According to revTPSS, IrNb3 in Pm-3n, #223 has a net spin moment of 0.00 μ_B/atom.
At the r²SCAN level, a (001) slab of Ga7Mn3 in C2/m, #12 (remark: perhaps lowered by a distortion) shows a surface formation energy of 0.77 J/m^2.
At the r²SCAN level, the (10-14) surface of RaAcS2 in R-3m shows a surface formation energy of 0.50 J/m^2.
According to HSE06, Ba4(CN2)2N in C2/m has a computed band gap Eg of 0.00 eV.
At the r²SCAN level, Ga2Pt5 in Ibam, #72 shows a formation energy per atom of -0.43 eV atom⁻¹.
At the HSE06 level, BBe4PS4 in R3m, #160 shows a computed band gap Eg of 3.42 eV.
At the r²SCAN level, ordered Hf0.125Zr0.125Ti0.75N in Fm-3m, #225 shows a density ρ of 6.82 g cm⁻³, an energy relative to competing phases of 63 meV/atom, a crystal binding energy relative to isolated atoms of 6.79 eV atom⁻¹ and a density of states at the Fermi energy of 0.44 per eV per atom.
At the r²SCAN level, PtRhTa in Pnma, #62 shows a modulus of rigidity (G) of 56 GPa and a Young modulus of 157 GPa.
According to r²SCAN+rVV10, MgZnGa2Al2Te2Se6 in C2 has a net spin moment of 0.00 μ_B/atom.
According to r²SCAN, AsSSc2 in P6_3/mmc, #194 has a formation energy per atom of -1.84 eV atom⁻¹.
At the r²SCAN level, AsNb2Si3 in Cmcm, #63 shows a formation energy per atom of -0.52 eV atom⁻¹.
According to HSE06 with spin-orbit coupling, AsBa2F in P2_1/c, #14 has a HSE06 band gap including spin-orbit coupling of 1.94 eV, a HSE06 spin splitting at the valence band maximum of 0.000 meV, a linear spin-splitting coefficient at the valence band maximum (HSE06) of 0.00 eV Å, a proportion of Rashba-type spin texture at the VB edge calculated with HSE06 of 0.00 %, a spin splitting at the bottom of the conduction band with the HSE06 hybrid functional of 0.000 meV and a linear-in-k spin-splitting parameter of the conduction band edge from HSE06 of 0.00 eV Å.